DFT results

gas-phase dissociative attachment (e + SnH(SiH₃) → SiH₃ + SnH⁻) / B2GP-PLYP-D3(BJ)//ωB97X-D3(BJ) (remark: not checked against measurements) / thermochemical threshold energy at 0 K: 1.11 eV
wurtzite-type AlN with antimony substituted on 33.3% of the cation sites, stress-free, Al₃₂Sb₁₆N₄₈ SQS supercell, one configuration / LDA (remark: not checked against measurements) / lattice constant a: 3.250 Å / lattice constant c: 5.298 Å
a-InGaZnO (In:Ga:Zn = 5:1:6), Zn atom (bonded to 5 O at 1.96 to 2.17 Å), quenched structure 3, no defects / LAK on r2SCAN geometries (remark: such values missed their lab check; a learned potential made the glass; the sign means little, as η is near 1) / quadrupole coupling C_Q of ⁶⁷Zn: -25.8 MHz
monoclinic ZrO₂, nearest-neighbor Cl_O–Oᵢ pair, minimum-energy configuration at every charge state / HSE06 (remark: not checked against measurements) / relaxation volume (charge -2, Fermi level at the valence band top): 8.9 Å³ / relaxation volume (charge -2, Fermi level at the conduction band bottom): 10.1 Å³
amorphous MoO₃ with an OH density of 4.1 nm⁻², as a model of native Mo oxide, tricarbonyl(trimethylenemethane)ruthenium adsorbed on a full inhibitor layer of acetic acid (bound by AcOH + OH* → C2H3O2* + H2O; 4.1 per nm²), 1.46 nm² supercell, gas pressure 10 Pa / transition-state theory on HSE06-D3(BJ)//r2SCAN+rVV10 (remark: not checked against measurements; a structure isn't fully relaxed; one patch of a glass that a learned potential made; the reference layer relaxed to a lower form; with estimated vibrations) / log10 of the equilibrium fractional coverage by the intact molecule, ignoring reactions (250 °C): -8.8
otherwise H-covered Ge(001)-2×1, reaction Si4H10(g) → Si2H5* + Si2H5* (dissociative adsorption) at the two atoms of one dimer (bare Ge and bare Ge), 2.56 nm² cell / rev-vdW-DF2//r2SCAN+rVV10 (remark: not checked against measurements) / adsorption energy before reaction (negative if bound): -0.61 eV / reaction energy (from the separated reactants to the product): -1.96 eV
HfO₂ in #137, point defect Taᵢ / r2SCAN (remark: this charge state isn't settled) / distance from the Ta atom to its nearest neighbour, O (charge +5): 1.96 Å / distance from the Ta atom to its nearest neighbour, O (charge +3): 2.15 Å / distance from the Ta atom to its nearest neighbour, O (charge +1): 2.17 Å
aqueous cleavage of the Ti-N bond of Ti(OOH)(OH)2-NHTi(OH)3 (a cluster model of titanium nitride in peroxide) by H2O2 (keeping its O-O bond), 3 additional explicit water molecules, 1 M etchant, pathway in which the metal first binds the incoming group / PBE0-D3(BJ)/SMD//B3LYP-D4 (remark: this method missed its lab check; includes the metal's uptake of water; the metal may hold too few waters; forms with a further bridge, which can be much lower, were left out) / Gibbs energy of the reactant complex relative to the separated reactants (25 °C): 1.2 kJ/mol / Gibbs energy of the first transition state relative to the separated reactants (Ti-O forms, 25 °C): 17.5 kJ/mol / Gibbs energy of the intermediate relative to the separated reactants (with the bond whole and a new group other than water on the metal, 25 °C): 4.9 kJ/mol / Gibbs energy of the second transition state relative to the separated reactants (Ti-N breaks, 25 °C): 63.9 kJ/mol / Gibbs energy of the product complex relative to the separated reactants (25 °C): -59.9 kJ/mol